Calculated properties

Calculations on a-Ge₁₁As₁₉Se₇₀ (at.%) with r²SCAN+rVV10 (remark: a learned potential made the glass) yield a harmonic phonon specific heat at 500 K of 0.315 kJ/(kg K) and a harmonic phonon specific heat at 600 K of 0.317 kJ/(kg K). Calculations on a-SiO₂-ZrO₂ (molar ratio 77:23) with r²SCAN+rVV10 (remark: a learned potential made the glass) yield an average Born effective charge of O of -1.81 e, an average Born effective charge of Si of 3.38 e and an average Born effective charge of Zr of 4.36 e. With DFT-HSE06, we obtain for chlorine at an interstitial site (Clᵢ) in a-O₆₆.₆₇Hf₁₆.₆₇Si₁₆.₆₇ (mean value for the sites sampled) (remark: this method failed its lab check; a learned potential made the glass) an Anderson effective correlation energy U for the 0 charge state of -0.64 eV. With DFT-r2SCAN, we obtain for a-MgO–Al₂O₃–SiO₂–B₂O₃ (39.5 mol% MgO, 19.1 mol% Al₂O₃, 33.1 mol% SiO₂, 8.3 mol% B₂O₃) (remark: a learned potential made the glass) a static dielectric constant of 7.234. Calculations on a-Ge₂₄Se₆₀S₁₆ (at.%) with r²SCAN+rVV10 (remark: a learned potential made the glass) yield a density ρ of 3.80 g/cc. Calculations on Pd on Si's site in amorphous Si3N4 (mean over sites) with DFT-HSE06 (remark: this method missed its lab check in oxides; a learned potential made the glass; only 1 of 6 sites gave a value) yield a vertical transition level (0 → +1) relative to the valence band maximum of 0.17 eV and an unrelaxed charge transition level, energy below E_CBM, 0 → +1 in the 0 geometry of 3.93 eV. Calculations on a-Te₇₀Si₃₀ with r²SCAN+rVV10 (remark: a learned potential made the glass; this method failed its lab check; its conductivities tend to be low) yield an Allen–Feldman (AF) thermal conductivity at T = 300 K of 0.111 W/m-K and a thermal diffusivity at 300 K of 0.105 mm²/s. Calculations on a-Ge₄₈Se₁₅S₃₇ (at.%) with r²SCAN+rVV10 (remark: a learned potential made the glass; this method failed its lab check; its conductivities tend to be low) yield an AF thermal conductivity at 100 K of 0.193 W/m-K, an AF thermal conductivity at 150 K of 0.214 W/m-K, an AF thermal conductivity at 200 K of 0.223 W/m-K, an AF thermal conductivity at 250 K of 0.228 W/m-K, an AF thermal conductivity at 400 K of 0.234 W/m-K and an AF thermal conductivity at 500 K of 0.236 W/m-K. With r²SCAN+rVV10, we obtain for a-HfO₂–BaO–Al₂O₃ (82.7 mol% HfO₂, 12.6 mol% BaO, 4.7 mol% Al₂O₃) (remark: a learned potential made the glass) a density ρ of 8.264 g/cc, a Young's modulus E of 117.032 GPa, a mean cation coordination number of 6.302, a mean bond distance of 2.197 angstrom and a formation energy per atom (E_form) of -3.642 eV atom⁻¹. Calculations on a-In₂O₃-SnO₂-Ga₂O₃ (molar ratio 28.1:56.1:15.8) with r²SCAN+rVV10 (remark: a learned potential made the glass) yield an average Born effective charge of Ga of 3.05 e, an average Born effective charge of In of 3.33 e, an average Born effective charge of O of -2.09 e and an average Born effective charge of Sn of 4.05 e. Calculations on Co₇₁Y₁₁P₁₈ amorphous alloy (at.%) with DFT-r2SCAN (remark: a learned potential made the glass) yield a harmonic phonon specific heat at 100 K of 0.235 kJ/(kg K), a harmonic phonon specific heat at 150 K of 0.316 kJ/(kg K), a harmonic phonon specific heat at 200 K of 0.359 kJ/(kg K), a harmonic phonon specific heat at 250 K of 0.383 kJ/(kg K), a harmonic phonon specific heat at 300 K of 0.398 kJ/(kg K) and a harmonic phonon specific heat at 400 K of 0.413 kJ/(kg K). With r²SCAN+rVV10, we obtain for a-B₄₃C₂₈N₂₉ (at.%, ρ = 3.231 g/cm³) (remark: a learned potential made the glass; the glass is under strong stress; this method failed its lab check; its conductivities tend to be low) an AF thermal conductivity at 100 K of 0.495 W/m-K, an AF thermal conductivity at 150 K of 0.986 W/m-K, an AF thermal conductivity at 200 K of 1.50 W/m-K, an AF thermal conductivity at 250 K of 1.96 W/m-K, an AF thermal conductivity at 400 K of 2.94 W/m-K and an AF thermal conductivity at 500 K of 3.32 W/m-K.